According to r²SCAN+rVV10, the band of the bend of SiH bonded to three Si (4 modes per cell) at the reacting site before the step Si-H* + HfBr4 → Si-HfBr3* + HBr on H-terminated Si(100)-(2×1) (one H per dimer atom) (computational cell 1.2 nm² in area) (remark: not checked against measurements) has an absolute IR intensity A per cell (E-field perpendicular to the surface) of 0.5 km/mol.